DFT results

quaternary Heusler RuFeCoSi / DFT-PBE (remark: doubtful) / DOS within ~0.2 eV of EF: 0.429 states/eV per atom / spin polarization near the Fermi level: -20.15 %
rutile-type WO2 / DFT-PBEsol / DOS within ~0.2 eV of EF: 0.307 states/eV per atom
RuRh [P3m1], on the lattice of RuCo / r²SCAN+rVV10 / DOS within ~0.2 eV of EF: 0.840 states/eV per atom
LuAuGe [P6_3mc], under uniaxial strain of +1% in the [0001] direction, other dimensions fixed / DFT-PBE (remark: doubtful) / DOS within ~0.2 eV of EF: 0.150 states/eV per atom
AlBNSb [P3m1], at 5 GPa / WC / DOS within ~0.2 eV of EF: 0.105 states/eV per atom
TaSnS4 [Cmmm] / DFT-PBEsol / DOS within ~0.2 eV of EF: 0.278 states/eV per atom
cubic perovskite PbVO3, at 12 GPa / DFT (r2SCAN) / DOS within ~0.2 eV of EF: 0.283 states/eV per atom / spin polarization near the Fermi level: 98.98 %
Sn5C4Ge [P3m1] / DFT (LDA) / DOS within ~0.2 eV of EF: 0.330 states/eV per atom
B2 AgMg [Pm-3m] / DFT-PBE / DOS within ~0.2 eV of EF: 0.288 states/eV per atom / mean Fermi velocity ⟨vF⟩: 12.62 10⁵ m/s / isotropic shear modulus μ (Hill approximation): 28.70 GPa / polycrystalline Young's modulus (Hill): 74.96 GPa / elastic tensor component C11: 81.31 GPa / elastic tensor component C12: 55.89 GPa [expt.: C11 84 GPa (B2, single crystal, 298 K), C12 56.35 GPa (beta', single crystal, 300 K)]
SnCSi6 [R3m], +1% biaxial strain in the (0001) plane / PW91 (remark: doubtful) / DOS within ~0.2 eV of EF: 0.082 states/eV per atom
Ni4Si3Ge [Pm], -3.6% biaxial strain in the (010) plane / DFT-PBEsol / DOS within ~0.2 eV of EF: 0.252 states/eV per atom / average in-plane stress (σxx + σyy)/2 (tensile > 0): -5.935 GPa
NaCu2 [Fd-3m] / WC / DOS within ~0.2 eV of EF: 0.277 states/eV per atom